Calculated properties

| Crystal | Symmetry | Theory | Density [g/cm³] | E_compound − E_competing phases [meV/atom] | Cohesion energy [eV per atom] | Fermi-level density of states [per eV per atom] |
|---|---|---|---|---|---|---|
| intermetallic Zn₃Bi | Cmcm | r2SCAN+rVV10 | 8.23 | 213 | 1.69 | 0.34 |